Computed values

the surface step SiH3N(C(CH3)(NCH(CH3)2))(CH(CH3)2)* → SiH3* + iPr-amd* on Ni/Si-terminated NiSi (010) (cell setting b < a < c) (iPr-amd: N,N'-diisopropylacetamidinate) was studied in optB88-vdW//rev-vdW-DF2 (remark: the same calculation in rev-vdW-DF2 missed its lab check; a lower, chelated state may have been missed; the surface itself rearranges; the barrier may be too low, as DFT didn't follow the whole path), where its activation energy from the adsorbed reactant equals 0.99 eV.
Within optB88-vdW//rev-vdW-DF2, Si2H6* dissociation into SiH3SiH2* and H* on Si-terminated TaSi2(10-12) with 6.5 preadsorbed I atoms per nm² (1.53 nm² cell) (remark: the same calculation in rev-vdW-DF2 missed its lab check on clean surfaces' barriers; the surface itself rearranges; an adsorbed state may be short-lived; the layer rearranges into a higher form than its reference, and a lower one may exist; the search may have missed a lower arrangement of the layer) is found to have an activation energy from the adsorbed reactant of 1.37 eV and a reverse E_a relative to isolated adsorbed products of 0.38 eV.
the reaction CH3CH2OH* → CH3CHOH* + H* on Ru(0001) precovered with 9.8 CO per nm² (1.02 nm² cell) was studied in rev-vdW-DF2 (remark: this method missed its lab check on clean surfaces' barriers; the barrier may be too high, as the path starts above the reactants' lowest state), where its activation energy from the adsorbed reactant equals 1.35 eV.
Within rev-vdW-DF2, the reaction N2O* → N2* + O* on Ir(111) precovered with 7.8 Cl per nm² (1.03 nm² cell) (remark: this method missed its lab check on clean surfaces' barriers; the layer rearranges into a higher form than its reference, and a lower one may exist; the search may have missed a lower arrangement of the layer) is found to have an activation energy from the adsorbed reactant of 0.42 eV, a reverse E_a relative to isolated adsorbed products of 1.86 eV and a transition-state level on the energy profile, with the gas-phase reactant as zero of 0.25 eV.
Within RPBE//rev-vdW-DF2, the elementary step Ru(CH3NC(CH3)NCH2)* ⟶ Ru* + CH3NC(CH3)NCH2* on Al/Ru-terminated RuAl(110) (remark: the saddle has no imaginary mode on a rigid slab) is found to have an activation energy from the adsorbed reactant of 1.08 eV.
the reaction NiCp(NO)* → Ni(Cp)* + NO* on Ni-terminated δ-Ni2Si(100) (axes b < a < c) precovered with 13.4 Si per nm² (1.05 nm² cell) was studied in r2SCAN+rVV10//rev-vdW-DF2 (remark: the same calculation in rev-vdW-DF2 missed its lab check on clean surfaces' barriers; an adsorbed state may be short-lived), where its activation energy from the adsorbed reactant equals 0.74 eV.
Within rev-vdW-DF2, SiCl3CH3* → CH3* + SiCl3* on the Mo/Si-terminated tetragonal MoSi2(110) surface (remark: this method missed its lab check; DFT didn't follow the whole path) is found to have an activation energy from the adsorbed reactant of 1.59 eV and a transition-state level on the energy profile, with the gas-phase reactant as zero of -0.12 eV.
the reaction SiH2I2* → SiH2I* + I* on Si-terminated tetragonal WSi2(112) precovered with 5.6 I per nm² (1.24 nm² cell) was studied in r2SCAN+rVV10//rev-vdW-DF2 (remark: the same calculation in rev-vdW-DF2 missed its lab check on clean surfaces' barriers; the surface itself rearranges; the layer has a lower arrangement that the search missed; the layer rearranges into a higher form than its reference, and a lower one may exist; may include a further rebuilding of the surface), where its activation energy from the adsorbed reactant equals 1.73 eV.
Within rev-vdW-DF2, the reaction Al(iPr-amd)(CH3)* → Al(CH3)* + iPr-amd* on Co(0001) (iPr-amd: N,N'-diisopropylacetamidinate) (remark: this method missed its lab check) is found to have an activation energy from the adsorbed reactant of 0.50 eV.
HCOOH(ads) → HCOO(ads) + H(ads) on Mo(110) at a C6H6 precoverage of 1.7 nm⁻² (1.75 nm² cell) was studied in r2SCAN+rVV10//rev-vdW-DF2 (remark: the same calculation in rev-vdW-DF2 missed its lab check on clean surfaces' barriers), where its activation energy from the adsorbed reactant equals 0.51 eV and its reverse E_a relative to isolated adsorbed products equals 1.82 eV.
Ni(CO)4* → Ni(CO)3* + CO* over NiAl(110) terminated by Al and Ni, H precoverage 10.7 nm⁻² (0.94 nm² cell) was studied in rev-vdW-DF2 (remark: this method missed its lab check on clean surfaces' barriers; the layer rearranges into a higher form than its reference, and a lower one may exist; the saddle has no imaginary mode on a rigid slab), where its activation energy from the adsorbed reactant equals 0.55 eV.
*RhCl(PF3)2 → *Rh(PF3)2 + *Cl on Rh(111) predosed with zinc to 15.9 atoms nm⁻² (1.57 nm² cell) was studied in r2SCAN+rVV10//rev-vdW-DF2 (remark: the same calculation in rev-vdW-DF2 missed its lab check on clean surfaces' barriers; it may split as it lands; the slab's lower magnetic state isn't used), where its activation energy from the adsorbed reactant equals 0.07 eV.
the surface reaction Co(CH2CHCH2)(CO)2_ads → Co(CO)2_ads + CH2CHCH2_ads at the Co/Si-terminated (110) surface of CoSi2 was studied in RPBE//rev-vdW-DF2 (remark: the barrier may be too low, as DFT didn't follow the whole path), where its activation energy from the adsorbed reactant equals 0.59 eV.
Within rev-vdW-DF2, the reaction Al(iPr-amd)I* → Al(iPr-amd)* + I* on Al/Cu-terminated θ-CuAl2(101) (iPr-amd: N,N'-diisopropylacetamidinate) (remark: this method missed its lab check) is found to have an activation energy from the adsorbed reactant of 0.08 eV.
Within r2SCAN+rVV10//rev-vdW-DF2, CH2CH2I* → CH2CHI* + H* on Pt(111) (remark: the same calculation in rev-vdW-DF2 missed its lab check) is found to have an activation energy from the adsorbed reactant of 0.94 eV.
the reaction CH3CH(CH3)NC(CH2)NC(CH3)CH3* → CH3CH(CH3)NC(CH2)NC(CH2)CH3* + H* on Al/Cu-terminated η2-CuAl(001) (axes b < c < a) was studied in rev-vdW-DF2 (remark: this method missed its lab check; the barrier may be far too high, as the path may not begin at the reactant's lowest pose), where its activation energy from the adsorbed reactant equals 0.80 eV.